We ran PBE on a 2D form of Zr2S3Se and found that its average distance from each atom to its closest neighbor is 2.586 angstrom, its vertical distance between the top and bottom atoms is 3.072 angstrom, its cell length a is 3.706 angstrom, its lattice constant b is 6.417 angstrom and its average Zr-site bond length (6 nearest neighbors) is 2.604 angstrom.

We ran WC on MnCoNi6 [P4/mmm] and found that its total magnetic moment per atom is 1.14 μB per atom.